First-principles data

According to DFT (r2SCAN), an As_Ga-Be_Ga pair in zinc-blende gallium arsenide (F-43m, no. 216) (q = -1) (remark: such values missed their lab check, which had only other elements; one k-point can split like atoms by about 0.3 eV) has an average change in gallium 2p binding energy from its perfect-crystal value for 2 atoms 3.5 Å from the defect center (initial-state approximation) of -0.27 eV, an average change in gallium 2p binding energy from its perfect-crystal value for 2 atoms 4.4 Å from the defect center (initial-state approximation) of -0.22 eV, an average change in gallium 2p binding energy from its perfect-crystal value for 2 atoms 5.2 Å from the defect center (initial-state approximation) of -0.24 eV and an initial-state Ga 2p core-level shift ΔE_B with respect to the perfect crystal for the atom at 5.9 Å from the defect centre of -0.24 eV.
At the DFT (r2SCAN) level, a Ca_Ga-V_O pair in β-gallium oxide (C2/m, no. 12) (+1 charge state, at Ga(4O, d = 1.84–1.87 Å), O(3Ga, d = 1.84–1.94 Å) and Ga(6O, d = 1.94–2.07 Å) sites) (remark: such values missed their lab check, which had only other elements) shows an initial-state Ga 2p core-level shift ΔE_B with respect to the perfect crystal for the atom at 2.0 Å from the defect centre of 1.11 eV, an initial-state Ga 2p core-level shift ΔE_B with respect to the perfect crystal for the atom at 3.2 Å from the defect centre of 0.85 eV and an initial-state Ga 2p core-level shift ΔE_B with respect to the perfect crystal for the atom at 4.6 Å from the defect centre of 0.75 eV.